{"compound": "α-HgI2", "space_group": "P42/nmc", "system": "sheet, 1 layer", "method": "PBE+D3(BJ)", "cleavage energy E_cl [J m-2]": 0.24}